Simulation summary

1. slab model of the antipolar orthorhombic Pbca ZrO2 (001) surface (free-standing, 6 cation layers), indexed on a 10.1 × 5.3 × 5.1 Å cell, bare, doped with 2 Al for Zr and 1 O vacancy per 53 Å² cell, dopants in the middle layers: r2SCAN+rVV10 (remark: not checked against measurements; the doped film is only metastable; includes a rearrangement of a face) dissolution energy of α-Al₂O₃ in the host, with monoclinic ZrO2 expelled 1.364 eV per Al, doping-induced change in vacuum-level offset (absolute value) 0.34 eV
2. slab model of the antipolar orthorhombic Pbca HfO2 (001) surface (free-standing, 6 cation layers), indexed on a 10.0 × 5.2 × 5.0 Å cell, bare, doped with 2 Al for Hf and 1 O vacancy per 52 Å² cell, dopants in the outermost cation layer: r2SCAN on r2SCAN+rVV10 geometries (remark: not checked against measurements) dissolution energy of α-Al₂O₃ in the host, with monoclinic HfO2 expelled 0.101 eV per Al, change in the vacuum level difference across the slab relative to the undoped slab (surface closer to the dopants minus surface farther away) -0.88 eV
3. 6-cation-layer rutile (P42/mnm) TiO2(110) slab in vacuum, 2×1 cell, bare, doped with 1 Al for Ti and 1 F for O per 38 Å² cell, dopants in the second cation layer: r2SCAN on r2SCAN+rVV10 geometries (remark: not checked against measurements) solution energy (taking up corundum and HF and giving off rutile TiO2 and H2O) -0.676 eV per Al, change in the vacuum level difference across the slab relative to the undoped slab (surface closer to the dopants minus surface farther away) -0.09 eV